Calculated properties

As₂O₃ (#34); r2SCAN+D4; calculated density: 4.78 g cm⁻³; decomposition energy (negative if stable): 169 meV per atom; vs lab value: As2O3 (cubic (arsenolite), Fd-3m): density = 3890 kg/m³
RbHgCl3 (Pm-3m); r2SCAN meta-GGA; formation energy: -1.4 eV per atom
Cl₆H₈MnN₂ (#87); r2SCAN meta-GGA; magnetization μ_0M (r2SCAN): 0.00 T
CuO₆ReSr₂ (#87); r2SCANh; theoretical direct band gap: 0.88 eV; calculated density: 6.91 g cm⁻³
Sr2Mn2As2O (P21/m); r2SCAN meta-GGA; theoretical band-gap energy: 0.8 eV
INa₅O₆ (#12); DFT (PBE); magnetic moment per atom: 0.0 μ_B/atom
Bi₄Pt₅Te₂ (#164); r2SCAN+rVV10; majority-minus-minority spin polarisation of the current: 0.0 %
YPd2Si2 (I4/mmm); r2SCAN meta-GGA; calculated density: 7.01 g cm⁻³; E_coh: 5.31 eV per atom; total DOS at the Fermi energy: 0.42 per eV per atom